DFT results

* TiSnO4 (space group Cmmm): HSE06 B (HSE06) 227 GPa, elastic shear modulus μ at the HSE06 level 114 GPa, Young's modulus E from the HSE06 hybrid functional 292 GPa
* LiNbO3-type MgSnO<sub>3</sub>: HSE06 B (HSE06) 179 GPa, elastic shear modulus μ at the HSE06 level 100 GPa, Young's modulus E from the HSE06 hybrid functional 253 GPa
* LaSbS3 (space group P21/c): HSE06+D3 (remark: relaxed again to an a axis 7% shorter than its try's) B (HSE06) 42 GPa, elastic shear modulus μ at the HSE06 level 23 GPa, Young's modulus E from the HSE06 hybrid functional 59 GPa
* GdCuO<sub>2</sub> (space group R-3m, rhombohedral): HSE06 B (HSE06) 120 GPa, elastic shear modulus μ at the HSE06 level 36 GPa, Young's modulus E from the HSE06 hybrid functional 97 GPa
* CuNiMnO4 (space group Imma): HSE06 B (HSE06) 162 GPa, elastic shear modulus μ at the HSE06 level 39 GPa, Young's modulus E from the HSE06 hybrid functional 108 GPa